Simulation summary

crystal & space group & case & method & remark & result & observed \\
\hline
SnBiSe$_2$ & P2$_1$/m & - & HSE06 & - & calculated band gap E$_g$ 0.00 eV & - \\
Mg$_3$S$_2$Te & P$\bar{3}$m1 & - & PBEsol & doubtful: the gap is so narrow that the bands may be crossed or inverted & calculated E$_g$ (direct) 0.913 eV & - \\
KIn2GaI4 & P2/m & - & r2SCAN & doubtful & electron effective mass m* 0.31 m_0 & - \\
BaSr$_2$Ca$_3$ & P4/mmm & +2% (100) biaxial strain, out-of-plane dimension fixed & r2SCAN & - & nearest-neighbor distance averaged over all atoms 4.079 angstrom; minimum first-shell distance around Sr 4.050 angstrom; largest Sr–ligand distance in the first coordination shell 4.852 angstrom & - \\
1:2 ordered perovskite Ba$_3$NiNb$_2$O$_9$ & - & - & CHGNet 0.3.0 (machine-learned potential) & without LO-TO splitting & ω$_{max}$(Γ) 732 cm⁻¹ & - \\
ordered WSnS$_{2.5}$Se$_{1.5}$ & P3m1 & - & rev-vdW-DF2 & - & calculated band gap E$_g$ 0.00 eV & - \\
gamma-MnS & P6$_3$mc & at 0.5 GPa & BLYP & not the ground state & maximum site-projected spin moment 4.251 μB & MnS (wurtzite, P63mc) at ambient pressure: ordered moment 5 μB (for Mn) \\
C10H16N2O3Se4 & C2/c & - & rVV10 & - & volume 11.1 Å3/atom & - \\
C$_7$H$_9$NO$_2$S & P1 & at 1 GPa & HSE06+D3 & - & calculated E$_g$ (direct) 5.104 eV & - \\
Co$_4$Ni & Immm & under biaxial strain of +1.6% in the (100) plane & r2SCAN & - & net magnetic moment μ 1.62 μB per atom & - \\
ordered Cu$_2$GeTe$_{0.5}$S$_{0.5}$Se$_2$ & Cm & - & HSE12 & - & calculated band gap E$_g$ 1.27 eV & - \\
U$_2$Fe$_3$Al & P6$_3$/mmc & - & SevenNet-0 (machine-learned potential) & doubtful: it relaxed to a cell whose proportions differ from the given one's by over 8% & shear modulus (VRH average) 19.21 GPa; VRH Young's modulus 53.81 GPa; single-crystal elastic constant C11 98.68 GPa; single-crystal elastic constant C12 56.44 GPa; single-crystal elastic constant C13 139.6 GPa; single-crystal elastic constant C33 329.8 GPa & - \\
V$_4$CrS$_4$ & I4/m & - & PET-OMat-S (machine-learned potential) & - & shear modulus (VRH average) 75.80 GPa; VRH Young's modulus 187.1 GPa; single-crystal elastic constant C11 205.1 GPa; single-crystal elastic constant C12 102.3 GPa; single-crystal elastic constant C13 66.96 GPa; single-crystal elastic constant C33 181.8 GPa & - \\
Au2AgIn2Sn & R3m & -1.2% biaxial strain in the (0001) plane & r2SCAN & doubtful & E$_{strained}$ − E$_{unstrained}$ 1.897 meV per atom & - \\
Au$_2$In$_3$Sb$_2$ & Fmm2 & at 6 GPa & r2SCAN & - & average DOS within approximately ±0.2 eV of the Fermi level 0.395 states/eV per atom & - \\
IPbSbSe$_2$ & C2/m & under 3 GPa & HSE06 & - & volume 30.3 Å3/atom & - \\